We ran r2SCAN+rVV10 on wurtzite-type Al₀.₇₅Sc₀.₂₅N containing Hf at 12.5% of cation sites and charge-balancing cation vacancies at 4.17% of cation sites (unstressed, one Al₂₈Sc₁₂Hf₆N₄₈ SQS, uniform polarity inversion across the flat-layer hexagonal state) (remark: not checked against measurements) and found that its polarization switching barrier is 69.8 meV per formula unit, its energy of the switched state relative to the initial state, with the dopant sites unchanged is 27.6 meV per formula unit and its spontaneous polarization Ps (half the switched charge along c) is 89.7 μC/cm².
When a Si atom (bonded to 1 H at 1.49 Å and 3 Si at 2.33 to 2.36 Å; 0.6 Å into the Si from the interface) in a stack of model of the nitrided Si(001)–SiO₂ interface is calculated with r2SCAN ΔSCF on HSE06 geometries (remark: atoms' shifts narrowly missed their lab check; one small model of the interface; the frozen core made Si's shifts 12% too large in test molecules), the Si 2p chemical shift from the average binding energy in the bulk-like region of the elemental Si is 0.18 eV.
When Zr5AgIn3 [P63/mcm] (r2SCAN structure) is calculated with r2SCAN + spin-orbit coupling, the ballistic conductance per unit area across the (0001) plane is 0.597 ×10¹⁵ S/m², the ballistic conductance per unit area across the (101̄0) plane is 0.280 ×10¹⁵ S/m², the ballistic conductance per unit area across the (112̄0) plane is 0.279 ×10¹⁵ S/m² and the ballistic conductance per unit area across the (101̄1) plane is 0.508 ×10¹⁵ S/m².
We ran r2SCAN-D4//ωB97X-D3(BJ) on the gas-phase protolysis WOCl4 + CH3OH → WO(CH3O)Cl3 + HCl (remark: the same calculation in ωB97M-V missed its lab check on activation energies) and found that its ΔH‡ (298 K, singlet path, vs. separated reactants) is -17.1 kJ mol⁻¹.